First-principles data

Within r2SCAN+rVV10, GaB3N2P2 in Cm, No. 8 is found to have a calculated maximum gap around the Fermi energy of 0.703 eV and a calculated energy gap between occupied and unoccupied states of 0.703 eV.